Computed values

Within r2SCAN, Pb substituting for Ga (next to 1 As, 2 P and 1 Sb) in Ga3PAsSb (space group Pmn21) (1 in 12) is found to have a computed energy gap between occupied and unoccupied states of 0.000 eV.

A neutral Pd vacancy (site 3 of 4) in Pd5Bi2 (space group P-1) (28-atom cell, Bi-rich) was studied in PBEsol, where its energy of formation equals 0.11 eV.

Within r2SCAN, post-perovskite NaZnF3 (space group Cmcm) is found to have an a-axis length of 3.036 angstrom, a lattice constant b of 9.998 angstrom and a cell length c of 7.411 angstrom.

MgRhCoSi (space group F-43m) was studied in HSE06, where its D(E) averaged from about 0.2 eV below to about 0.2 eV above E_F equals 0.203 states/eV per atom and its ⟨v_F⟩ equals 5.243 10⁵ m/s.

Within PBEsol, LaCu2F6 (space group C2/m) is found to have a computed energy gap of 0.00 eV.

Neutral v_Ir (next to 10 Ir and 2 V) in VIr8 (space group I4/mmm) (V-rich limit, 27-atom supercell) was studied in PBEsol, where its energy of formation equals 2.44 eV.

Within PBEsol, AuSnSb (space group P3m1) is found to have a D(E) averaged from about 0.4 eV below to about 0.4 eV above E_F of 0.462 states/eV per atom.

Neutral Sn_Y in MgYSn2 (space group P4/mmm) (32-atom simulation cell) was studied in PBEsol, where its D(E) averaged from about 0.4 eV below to about 0.4 eV above E_F equals 0.470 states/eV per atom.

Ca3Hf2SnN6 (space group C2/m) was studied in r2SCAN, where its electron effective mass equals 0.40 mₑ.

Within PET-OMat-S (machine-learned potential), neutral V_Si (11-fold site) in Ta2Ru3Si2 (space group R3m) (28-atom cell, μ_i = μ_i(pure element)) is found to have an energy of formation of 3.64 eV.

Y3Au2Ge4 (space group C2/m) was studied in r2SCAN, where its shortest interatomic contact equals 2.451 angstrom.

FeNi2S4 (space group I41/amd) was studied in HSE06, where its D(E) averaged from about 0.4 eV below to about 0.4 eV above E_F equals 0.412 states/eV per atom.

Within PBEsol, La2Rh2Bi(100) (space group P4/mbm) (11.5 Å slab) is found to have a mean nearest-neighbor separation of 2.816 angstrom, a film thickness (nucleus to nucleus) of 10.16 angstrom and a shortest interatomic contact of 2.701 angstrom.

Within optPBE-vdW, K3NbSe2Te2(110) (space group Fmm2) (8.1 Å slab) is found to have an ionisation energy of 5.36 eV.

BaGaAlSe4 (space group P4/nbm) was studied in SCAN+rVV10, where its E_form equals -1.35 eV atom⁻¹.

MnPt2Ni4 (space group P-1) was studied in r2SCAN, where its D(E) averaged from about 0.4 eV below to about 0.4 eV above E_F equals 0.838 states/eV per atom, its spin polarization P close to the Fermi level equals -60.01 % and its maximum site-projected spin moment equals 3.949 μ_B.

Within HSE06, Pt_Ru in TiRu4Al3 (space group I4/mmm) (substitution level 1/16) is found to have an energy of substitution of -1.78 eV.

Within PBEsol, the (010) surface of TiCu2 (space group Cmcm) (6.8 Å film) is found to have a D(E) averaged from about 0.4 eV below to about 0.4 eV above E_F of 0.753 states/eV per atom.

Mo2RuCu(110) (space group P4mm) (9.0 Å slab) was studied in PBEsol, where its work function equals 4.70 eV.

RuFeIrSi(110) (space group F-43m) (6.2 Å slab) was studied in PBEsol, where its γ_surf equals 2.17 J/m2.

The (110) surface of Pd4Cu (space group I4/mmm) (5.8 Å film) was studied in BEEF-vdW, where its work function equals 5.25 eV.

Ba_Sc in rock-salt ScS (space group Fm-3m) (substitution level 1/16) was studied in PBEsol, where its D(E) averaged from about 0.4 eV below to about 0.4 eV above E_F equals 0.532 states/eV per atom.

Within r²SCAN+rVV10, CaCoNi2Ga4(11-20) (space group R-3m) (10.0 Å slab) is found to have a γ_surf of 1.52 J/m2.

Within r2SCAN, AgIn2PSe2(100) (space group I-4m2) (8.4 Å slab) (remark: doubtful: the gap is so narrow that the bands may be crossed or inverted) is found to have a computed minimum direct band gap of 0.056 eV.

Within PBEsol, a (100)-oriented film of YAu (thickness ≈ 11 Å, Ag substituted for the outermost Au) is found to have a D(E) averaged from about 0.2 eV below to about 0.2 eV above E_F of 0.726 states/eV per atom.

Mg3HfZr2N6 (space group C2/m) was studied in PET-OMat-S (machine-learned potential), where its bulk modulus K equals 175 GPa.

Within r2SCAN, Ti3TaIn2 (space group P4/mmm) is found to have a volume of 18.5 Å3/atom.

Within PBEsol, Ta_Mo in V7Mo (space group R-3m) (substitution level 1/4) is found to have a D(E) averaged from about 0.4 eV below to about 0.4 eV above E_F of 1.471 states/eV per atom.

A neutral Ni-on-Ge antisite in Zr3Ni4Ge2Si2 (space group C2/m) (33-atom cell) was studied in r2SCAN, where its D(E) averaged from about 0.4 eV below to about 0.4 eV above E_F equals 0.478 states/eV per atom.

A neutral N vacancy (site 4 of 8) in ScInAl6N8 (space group P3m1) (48-atom cell) was studied in r2SCAN (remark: doubtful: the moment doesn't fit the electron count, so bands are partly filled on this k-mesh), where its total magnetic moment per cell equals 0.625 μ_B and its maximum site-projected spin moment equals 0.030 μ_B.

Within r2SCAN, RhNiCuZn (space group F-43m) is found to have a D(E) averaged from about 0.4 eV below to about 0.4 eV above E_F of 1.203 states/eV per atom.

Within r²SCAN+rVV10, neutral Rh_Ir in Mg3Ir2RhSn3 (space group P-62m) (27-atom simulation cell) is found to have a D(E) averaged from about 0.4 eV below to about 0.4 eV above E_F of 0.413 states/eV per atom.